Calculated properties

Q: What does r2SCAN+D4 give for a (100)-oriented surface of tetragonal InAlS2 (space group #140) (7.8 Å thick film)?
A: The ionization potential is 5.2 eV.